When MnTiP (P-62m) is calculated with r²SCAN, the Ti 3d PDOS per atom integrated over occupied states is 3.1, the band center ε_3d − E_F of occupied Ti states is -2.29 eV, the Mn 3d PDOS per atom integrated over occupied states is 5.9, the band center ε_3d − E_F of occupied Mn states is -2.29 eV, the P 3p PDOS per atom integrated over occupied states is 3.9 and the band center ε_3p − E_F of occupied P states is -4.93 eV.
We ran r²SCAN on TlNa2K3F6 (C2/m) and found that its calculated minimum vertical band gap in the presence of SOC is 3.99 eV.
We ran r²SCAN on Sr2MgZn3Si4 (P-4m2) and found that its average interband ε₂ between 800 and 2500 nm is 11.
When lanthanum metaborate (LaB3O6) (P2_1/c) is calculated with HSE06, the calculated band gap is 6.93 eV.
We ran r²SCAN on IrAg2Zn5 (I4/mmm) and found that its ε_2 at 3 eV excluding the intraband (Drude) term is 12 and its ε_2 at 5 eV excluding the intraband (Drude) term is 6.8.
When Al2AgLa2 (C2/m) is calculated with r²SCAN, the volume is 25.2 Å³/atom.
When YNd2Na3Te6 (C2/m) is calculated with r2SCAN+rVV10, the average Bader charge of Na is 0.86 e, the average Bader charge of Nd is 1.78 e, the average Bader charge of Y is 1.88 e and the average Bader charge of Te is -1.33 e.
When Au6Ge2Sb (C2/m) is calculated with r²SCAN, the compression modulus is 103 GPa.
When AuNi3Y2Si4 (P-4m2) is calculated with r²SCAN, the DOS at E_F is 0.36 per eV per atom.
When EuGe2I6 (C2/m) is calculated with r2SCAN+rVV10 shifted to the HSE06 gap, the calculated absorption edge offset above E_g is 0.46 eV, the direct absorption edge (α = 10 μm⁻¹) is 4.78 eV, the optical absorption coefficient for vertical transitions at a wavelength of 589 nm is 0.00 per μm and the η_max of an ideal 0.5 μm thick solar cell (direct transitions only) is 9.7 %.
We ran r2SCAN+rVV10 on InRbTe (Cmcm) and found that its N(E_F) with SOC is 0.03 per eV per atom.
When Ca2CuBe2P3 (P63/mmc) is calculated with r²SCAN, the ε_2 at 3 eV excluding the intraband (Drude) term is 12 and the ε_2 at 5 eV excluding the intraband (Drude) term is 11.
When SbBO3 (P-1) is calculated with r2SCAN+rVV10, the Pugh's ductility index (B/G) is 1.42, the longitudinal sound velocity is 3.63 km/s, the shear-wave speed c_s is 2.19 km/s, the average speed of sound is 2.42 km/s, the Debye temperature is 307 K and the minimal lattice thermal conductivity (k_min) is 0.81 W/(m K).
When NbYSrRaO6 (C2/c) is calculated with r²SCAN, the calculated direct band gap is 3.60 eV and the calculated band gap in the presence of spin-orbit coupling is 3.60 eV.
When TiVCAs (P-3m1) is calculated with r²SCAN, the ΔH_f is -0.84 eV atom⁻¹.
When CsTl2CeBr6 (P21/c) is calculated with r2SCAN+U, the nearest-neighbour Ce–Br distance is 2.91 Å, the nearest-neighbour Tl–Br distance is 3.26 Å and the nearest-neighbour Cs–Br distance is 3.49 Å.